Calculated properties

hydroxylated monoclinic HfO2(-111) surface with 2.3 terminal and 2.3 bridging OH groups per nm², reaction Mo(CO)6 → MoC6O6* (in which the surface's O-H bond parts), cell footprint 1.31 nm², gas pressure set to 10 Pa / transition-state theory on ωB97M-V//r²SCAN+rVV10 (remark: r2SCAN+rVV10 missed its lab check on sticking probabilities) / Arrhenius Ea of the reaction from the adsorbed state at 250 °C 0.77 eV / log10 k_fwd (k_fwd in s⁻¹, adsorbed reactant) at 250 °C 4.3 / log10 kr (reverse reaction, kr in s⁻¹) at 250 °C 5.9 / log10 of the gross forward rate per site in s⁻¹ at 250 °C, not corrected for the reverse reaction -0.9
a-SiO2 with a surface OH coverage of 4.1 per nm², reaction RuCpEt(CO)2 → Ru(C5H5)Et(CO)* + CO (RuCpEt(CO)2 = dicarbonyl(cyclopentadienyl)(ethyl)ruthenium) at a full inhibitor layer of acetic acid (bound by AcOH + OH* → C2H3O2* + H2O; 3.4 per nm²), cell footprint 1.45 nm², gas pressure set to 10 Pa / transition-state theory on rev-vdW-DF2//r²SCAN+rVV10 (remark: not checked against measurements; an unconfirmed saddle; one patch of a glass that a learned potential made; the slab has a lower form; with estimated vibrations) / Arrhenius Ea of the reaction from the adsorbed state at 250 °C 2.37 eV / log10 k_fwd (k_fwd in s⁻¹, adsorbed reactant) at 250 °C -9.7 / log10 kr (reverse reaction, kr in s⁻¹) at 250 °C 11.1 / decadic logarithm of the reaction probability per incident molecule at 250 °C -22.4
Mo(110) (clean surface), reaction ZnEt2 → C4H9Zn* + H* (by C-H scission; ZnEt2 = diethylzinc) at a full inhibitor layer of butanethiol (bound by BuSH → C4H9S* + ½ H2; 5.9 per nm²), cell footprint 1.54 nm² / r²SCAN+rVV10 (remark: the inhibitors move aside, over an unknown barrier) / C–H distance of the forming or breaking bond in the activated complex 1.49 Å / H–Mo distance of the forming or breaking bond in the activated complex 1.85 Å / C–Mo distance of the forming or breaking bond in the activated complex 2.16 Å
W(110) (clean surface), reaction [C7H17NO2Si]H* + Hf(NMe2)4 → [C7H17NO2Si]Hf(NMe2)3* + HNMe2 (Hf(NMe2)4 = tetrakis(dimethylamido)hafnium) at a full inhibitor layer of (3-aminopropyl)triethoxysilane (bound by APTES → SiC7H18NO2* + C2H5O*; 1.3 per nm²), cell footprint 1.48 nm², gas pressure set to 10 Pa / transition-state theory on r²SCAN+rVV10 (remark: not checked against measurements; the reference layer relaxed to a lower form; with estimated vibrations) / Arrhenius Ea of the reaction from the adsorbed state at 250 °C 0.67 eV / log10 of the forward prefactor in s⁻¹ at 250 °C, with the adsorbed state as the initial state 8.5 / log10 k_fwd (k_fwd in s⁻¹, adsorbed reactant) at 250 °C 2.1 / log10 kr (reverse reaction, kr in s⁻¹) at 250 °C 7.7 / EA (Arrhenius) for volatile product desorption at 250 °C 0.75 eV / log10 A (s⁻¹) for desorption of the gaseous product at 250 °C 18.2